G₀W₀@r²SCAN + r²SCAN relaxation energies predicts that an interstitial silicon atom (Si_i) in m-HfO2 (remark: a lower state may be missing; an unsure finite-size correction; the host's gap may be too narrow; not converged with the cell's size; not checked against measurements) has a transition level above valence band (+4/+2) of 3.43 eV.